hexagonal RbAlSbH (space group P6_3mc, #186) by DFT-PBEsol => elastic constant C13 11.74 GPa, elastic constant C33 40.34 GPa, elastic constant C44 16.00 GPa, Poisson's ratio (Hill average) 0.235, longitudinal speed of sound in a polycrystal 3.780 km/s, transverse speed of sound in a polycrystal 2.223 km/s